Computed values

Compound  Space group  Case  Method  Remark  Result
rhombohedral LaAlO3  R-3c  interstitial Ru, in the lowest form on its migration path  DFT (PBEsol)  rough, as the host's stress is far from linear; a rival form or path lies close; the supercell may bias an open shell's anisotropy; depends on the cell's size; not checked against measurements  min eig(P_ij), elastic dipole tensor, q = +1, E_F − E_VBM = 0 (positive for expansion) 17.8 eV; intermediate principal value of the force dipole tensor (elastic dipole, positive for dilation of the crystal) in the +1 charge state, E_F at the valence band top 23.4 eV; maximum principal elastic dipole, charge +1, E_F − E_VBM = 0 (positive for expansion) 32.5 eV
β-Ga2O3  C2/m  Ca on Ga's site next to Hf on Ga's site, charge +1, spin 1/2, on the Ga site with 6 O at a mean 2.00 Å and the Ga site with 6 O at a mean 2.00 Å, about C1 symmetry, nucleus: O with 2 Ga at 1.91 to 2.07 Å and 1 Ca at 2.29 Å, with the most spin  HSE06 hybrid DFT  -  p-projected spin magnetization within the atom's PAW sphere 0.673 electrons
cubic diamond (C)  -  zirconium on a lattice site (Zr_C), charge -1, spin 1/2, about D2d symmetry, nucleus: C with 4 C at 1.53 to 1.55 Å, 4.38 Å from the atom with the most spin, mean of 8 alike  PBEsol on HSE06 geometries  -  isotropic HFCC for ¹³C 10.1 MHz; axial component b of the carbon-13 hyperfine tensor (A∥ = a + 2b) 0.28 MHz; local spin population from Voronoi analysis 0.003 electrons
hydroxyl-covered anatase TiO2(001) with a terminal OH density of 4.7 × 10¹⁴ cm⁻²  -  adsorbed product of the step O-Ti(C5Me5)(OMe)2* + H2O → O-Ti(C5Me5)(OH)(OMe)* + MeOH (earlier: Ti(C5Me5)(OMe)3 binds at O-H and loses OMe as MeOH), coverage 0.78 per nm²  r²SCAN on r²SCAN+rVV10 geometries  the real surface's full reconstruction is left out; the product may have lower forms  adsorption-induced vacuum level shift ΔE_vac (relative to the surface without adsorbate) -1.49 eV